TaTiSi$_{4}$ (tantalum titanium silicide) [C2/m]
functional: r²SCAN
mean distance from the Ta site to its 14 nearest neighbours: 2.846 Å

ZrTaV$_{10}$ intermetallic [C2/m]
functional: r²SCAN
mean distance from the Ta site to its 14 nearest neighbours: 2.875 Å

TaAg$_{2}$In intermetallic [P2/m]
functional: PBEsol
mean distance from the Ta site to its 14 nearest neighbours: 3.025 Å